ScRh4Ga3 (R-3m), (10-10) surface, 5.0 Å film / DFT-HSE06 / density of states N(E) averaged over approximately E_F ± 0.2 eV 0.387 states/eV per atom
FrTl2Cl3 (I4/mmm), neutral Cl vacancy (next to 1 Fr and 5 Tl), 30-atom cell / DFT-PBEsol / total spin moment m_s of the cell 1 μ_B / largest on-site spin moment 0.167 μ_B
RbSrSb(100) surface (P4/nmm), 11.2 Å film / DFT (LDA) / valence band maximum below the vacuum level 3.24 eV
IrRh2Co3Ni2 (C2/m) / PBEsol+DMFT / maximum PM-phase persistent d-shell moment 1.001 μ_B / max. d-shell μ_inst 1.707 μ_B / QP mass enhancement 2.162
CdZn2Se2Te (P3m1) / rev-vdW-DF2 / hole effective mass m_h* harmonically averaged over directions 0.158 m0
V2W5(001) surface (C2/m), 13.7 Å film / DFT-HSE06 / calculated bandgap 0.00 eV
Pb5SSe2Te2 (Immm), Se_{Pb}⁰ (next to 2 S and 4 Te), 30-atom cell / DFT-HSE06 / calculated widest band gap in the vicinity of the Fermi level 0.769 eV / calculated E_LUMO − E_HOMO 0.769 eV
Cd5Zn2STe6 (P1), S_{Te}⁰ (site 1 of 6), 28-atom cell / DFT-PBEsol / calculated widest band gap in the vicinity of the Fermi level 0.588 eV / calculated E_LUMO − E_HOMO 0.588 eV